Simulation summary

1. monoclinic Pt$_{3}$Si, under biaxial strain of +1.5% in the (001) plane: r2SCAN longest distance from Pt to its first shell of neighbours 3.134 Å, strain normal to the (001) plane -1.867 %
2. C10H14O4Pt (space group P-1), -2.4% biaxial strain in the (001) plane: HSE06+D3 longest distance from Pt to its first shell of neighbours 1.981 Å, strain normal to the (001) plane 1.458 %
3. triclinic C$_{6}$H$_{10}$Cl$_{4}$N$_{4}$Pt (space group P-1), under an applied pressure of 1.5 GPa: HSE06+D3 longest distance from Pt to its first shell of neighbours 2.295 Å, change in volume -9.098 %
4. orthorhombic Fe$_{3}$Pt$_{2}$PdNi$_{6}$ (space group Pmm2), under an applied pressure of 10 GPa: PBEsol longest distance from Pt to its first shell of neighbours 2.635 Å, change in volume -3.954 %
5. monoclinic Co$_{3}$Pt$_{2}$Cu (space group C2/m), under biaxial strain of -1.5% in the (001) plane: r2SCAN longest distance from Pt to its first shell of neighbours 2.825 Å, strain normal to the (001) plane 1.705 %
6. monoclinic Rh$_{2}$Pt$_{5}$ (space group C2/m), ε_[100] = +1%, uniaxial: r2SCAN longest distance from Pt to its first shell of neighbours 2.814 Å, mean transverse strain -0.373 %
7. orthorhombic MnFe$_{3}$PtNi (space group Pmm2), under an applied pressure of 2.5 GPa: PBEsol (remark: doubtful) longest distance from Pt to its first shell of neighbours 2.599 Å, change in volume -1.203 %
8. Pt4MgGa5 (space group Cm), +2% uniaxial strain along [001]: r2SCAN longest distance from Pt to its first shell of neighbours 3.104 Å, mean transverse strain -0.684 %
9. orthorhombic MnFePtNi (space group Pmmm), under biaxial strain of -0.75% in the (001) plane: PBEsol longest distance from Pt to its first shell of neighbours 2.595 Å, strain normal to the (001) plane 0.757 %
10. orthorhombic ZrPtSi (space group Pnma), ε_[100] = +2.4%, uniaxial: r2SCAN longest distance from Pt to its first shell of neighbours 2.632 Å, mean transverse strain -0.664 %
11. NbPt2S4Se2 (space group C2/m), at 4.5 GPa: r²SCAN+D3(BJ) longest distance from Pt to its first shell of neighbours 2.533 Å, change in volume -8.384 %
12. orthorhombic PtBiSe (space group Pmn2$_{1}$): r2SCAN longest distance from Pt to its first shell of neighbours 2.746 Å
13. orthorhombic La$_{2}$Pt$_{2}$SiGe$_{3}$ (space group Amm2), ε_[001] = -1.5%, uniaxial: r2SCAN longest distance from Pt to its first shell of neighbours 2.542 Å, mean transverse strain 0.542 %
14. monoclinic Hf$_{3}$PtS$_{2}$Se$_{6}$ (space group P2/m), ε_[010] = +1%, uniaxial: HSE06+D3 longest distance from Pt to its first shell of neighbours 2.554 Å, mean transverse strain -0.216 %
15. orthorhombic TaPt$_{6}$Pb (space group Amm2): r2SCAN longest distance from Pt to its first shell of neighbours 3.107 Å
16. orthorhombic V$_{6}$Ni$_{3}$Pt (space group Amm2): r2SCAN longest distance from Pt to its first shell of neighbours 2.670 Å